r2SCAN meta-GGA gives the (110) face of MgCrO4 [C2/m, #12] (non-spin-polarized) a surface formation energy of 0.35 J m-2.
r2SCAN+rVV10 gives the (010) face of Sc3Ni2Si3 [Cmcm, #63] (non-spin-polarized) a workfunction of 3.38 eV.
r2SCAN+U gives CrF3 [R-3c, #167] a cell volume per atom of 11.6 Å³ per atom.
HSE06 hybrid DFT predicts that AlTaO4 [Pbcn, #60] has a computed min. direct gap of 5.05 eV.
r2SCAN+rVV10 predicts that BaPbOTe [Pnma] has a magnetic moment of 0.00 μB/atom.
r2SCAN meta-GGA predicts that Be8Al8RuSi7N24 [P1] has a compression modulus of 218 GPa.
r2SCAN meta-GGA predicts that the (111) surface of Sr3Sn5 [Cmcm] has a workfunction of 2.93 eV.
r2SCAN meta-GGA predicts that interstitial B in Ti2GeSi3 [Pmmn] has a binding energy of a single interstitial B atom of -2.01 eV, a ΔV on adding one B atom of 12.7 Å^3 and a Δμ_tot of the cell upon incorporation of a single B atom of 0.00 μ_B.